According to r2SCAN, PdAsS (space group P2_13) has a bulk resistivity at room temperature of 54.0 μΩ·cm.
At the r²SCAN+rVV10 level, K2Sb4S7 (space group C2/c) shows an enthalpy of formation of -0.67 eV atom⁻¹.
At the r2SCAN level, BaY6Si3B6O24F2 (space group P3m1) (600 K) shows a lattice thermal conductivity of 2.8 W/m-K, an isotopically pure lattice thermal conductivity of 2.8 W/m-K, a κ_L at 100 nm grain size of 2.4 W/m-K, a lattice heat diffusivity of 0.87 mm²/s, a volumetric specific heat at constant volume of 3.25 MJ/(m³ K) and an anharmonic linewidth/frequency (heat-capacity-weighted, %) of 3.0.
At the r2SCAN level, Li4P2O8·4H2O (space group P2_1/c) (remark: has imaginary modes; without LO-TO splitting) shows a highest Γ-point phonon frequency of 3699 cm⁻¹.
At the r2SCAN level, Zn2ScSbO6 (space group R3) shows an energy above the hull (EAH) of 8 meV per atom, a cohesive energy per atom of 4.84 eV atom⁻¹, a density of 5.89 g/cm^3 and a formation energy with SOC of -2.177 eV atom⁻¹.
According to r²SCAN+U, MnSnO4 (space group Cmmm) (600 K) has a κ_L along a of 16 W/m-K, a phonon thermal conductivity along b of 11 W/m-K and a c-axis lattice thermal conductivity of 24 W/m-K.
At the r²SCAN + spin-orbit coupling level, pyrochlore calcium pyroantimonate (remark: The undoped crystal's own electrons and holes change the coefficient by 10 μV/K or more up to 10¹⁹ per cm³ at 600 K and up to 10²⁰ at 900 K, and the second set's often at heavier doping and lower temperature too. Those values, of which some even have their sign reversed, hang on the gap, and on giving electrons and holes the same relaxation time. r2SCAN usually makes a gap too narrow. HSE06 gives these bands a gap of 1.44 eV) shows a Seebeck coefficient at zero doping and 600 K with 1/τ(E) ∝ DOS(E) of -428 μV/K and a Seebeck coefficient at zero doping and 900 K with 1/τ(E) ∝ DOS(E) of -276 μV/K.
At the r²SCAN + spin-orbit coupling level, n-type carriers in Zn4OF6 (space group P4_2/nmc) shows a maximum power factor per unit relaxation time (PF/τ) at 300 K of 2.6 ×10¹⁰ W/(m K² s), a maximum power factor per unit relaxation time (PF/τ) at 600 K of 7.4 ×10¹⁰ W/(m K² s) and a maximum power factor per unit relaxation time (PF/τ) at 900 K of 13 ×10¹⁰ W/(m K² s).